Computed values

r²SCAN predicts that the (0001) 1T-TiTe2 surface (P-3m1, trigonal) (slab: large) has an adsorption energy of OOH by r2SCAN of 5.01 eV.
r²SCAN predicts that the (111) surface of PdO2 (palladium oxide) (Pa-3, cubic) (slab: large) has an adsorption energy of OOH by r2SCAN of 3.98 eV.
r²SCAN gives the (0001) 1T-NbTe2 surface (slab: large) an adsorption energy of OOH by r2SCAN of 4.68 eV.